[GGA-PBEsol] In5As3SO2 (Pmm2): formation energy = -0.48 eV/atom
[GGA-PBEsol] Zn2SnGeP4 (I-4): formation energy = -0.20 eV/atom